Calculations on LiZnCl3 (Cmc21) with r2SCAN+rVV10 yield a shear modulus G of 11 GPa and a modulus of elasticity of 28 GPa.
With r2SCAN, we obtain for ZrTi2N3 (Immm) a volumetric mass density of 6.08 g/cm^3, a ΔE vs. competing phases of 61 meV/atom, a cohesion energy of 6.79 eV atom⁻¹ and a density of states at the Fermi level of 0.40 per eV per atom.
With r2SCAN, we obtain for TiCu3Al2 (P6_3/mmc) a volumetric mass density of 6.00 g/cm^3, a ΔE vs. competing phases of 43 meV/atom, a cohesion energy of 4.20 eV atom⁻¹ and a density of states at the Fermi level of 0.50 per eV per atom.
Calculations on a Hg2WO4(010) slab (C2/c) with the study of adsorption in HSE06+D4 (starting from r2SCAN's structures) (remark: at this coverage) yield a HSE06-D4 adsorption energy of OH of 1.86 eV.
Calculations on cubic PbHfO3 with HSE06 yield a total magnetic moment per atom of 0.0 μB per atom.
With HSE06, we obtain for Na4SiSe4 (Pnma) a calculated E_gap of 3.2 eV.
With r2SCAN, we obtain for a Mg2IrCu3(10-14) slab (R-3m) a surface formation energy of 1.6 J/m2.
With r2SCAN+rVV10, we obtain for Cd2Sn2Sb3As (C2) a volumetric mass density of 5.73 g/cm^3, a ΔE vs. competing phases of 9 meV/atom and a cohesion energy of 2.71 eV atom⁻¹.